| Formula | Symmetry | Case | Theory | Remark | Total-energy difference E − E(ordered P63mc) [meV/atom] |
|---|---|---|---|---|---|
| ordered GaTe0.5S0.5 | P3m1 | P3m1 order with 33% unlike pairs | DFT-LDA | doubtful: it includes the strain energy of another functional's geometry | 0.184 |
| HfTiAsSb | P3m1 | P3m1 order with 38% unlike pairs | optB88-vdW | doubtful: it includes the strain energy of another functional's geometry | -104.5 |
| ordered GaTe0.5Se0.5 | P-3m1 | P-3m1 order with 0% unlike pairs | rev-vdW-DF2 | - | 0.391 |